Within PBEsol, Ga2NSb (P3m1) is found to have an average volume per atom of 18.0 Å³/atom.

LaCoIr (Imma) (at a pressure of 5 GPa) was studied in r²SCAN+SOC, where its average volume per atom equals 16.9 Å³/atom.